Simulation summary

Compound  System  Functional  Remark  Result
In-Zn-O in the amorphous phase (In:Zn at. ratio 2:1)  O atom (bonded to 3 In and 1 Zn; 3.93 Å from the defect) at an O vacancy (charge +2; the missing O was bonded to 1 In and 3 Zn; nearest metals Zn at 2.0 Å, Zn at 2.0 Å, Zn at 2.3 Å, In at 2.7 Å and In at 3.3 Å)  LAK on r²SCAN geometries  such values missed their lab check; a learned potential made the glass  C_Q(¹⁷O) -2.81 MHz
Si(OH)3–OSi(OH)3 + H3O⁺(aq) (Si–O acid hydrolysis, SiO2 cluster model)  1 further explicit water, etchant at 1 mol/L, associative path  ωB97M-V/SMD//B3LYP-D4  this method missed its lab check; with so few waters the separated reactants lie too high, so the etchant seems too reactive  electronic energy ΔE of the prereaction complex referenced to the free reactants -42.9 kJ mol⁻¹; electronic energy of TS1 (Si–O bond formation and H transfer) relative to the separated reactants 16.1 kJ mol⁻¹; ΔE_elec of the intermediate (adduct) vs. separated reactants 14.4 kJ mol⁻¹; electronic energy ΔE_el of the second TS (H transfer with rupture of the Si–O bond) referenced to the infinitely separated reactants 28.5 kJ mol⁻¹; electronic energy of the product complex relative to the isolated reactants -22.7 kJ mol⁻¹
bare TiN(100) surface  dichlorodimethylsilane adsorbed, slab cell with a surface area of 1.16 nm²  r²SCAN+rVV10  -  Δμ_z of the cell on adsorption, with z along the outward normal and positive meaning positive end outward -0.37 e Å; Δφ on adsorption 0.54 eV; ZPVE contribution to the adsorption energy 0.02 eV; adsorption entropy from harmonic vibrational frequencies at 250 °C and 1 bar -187 J/(mol K)
GaAs  Ga vacancy (V_Ga), charge -2, spin 1/2, about C3v symmetry, nucleus: As with 4 Ga at 2.45 to 2.48 Å, 4.03 Å from the atom with the most spin, mean of 3 alike  DFT-HSE06  sensitive to the k-mesh; the isotropic part lacks core polarization; in a test radical the isotropic part was over 25% off the all-electron value  ⁷⁵As A-tensor principal value closest to zero 10.2 MHz; intermediate-magnitude principal value of the ⁷⁵As hyperfine tensor 11.2 MHz; arsenic-75 hyperfine tensor eigenvalue with the largest absolute value 61.9 MHz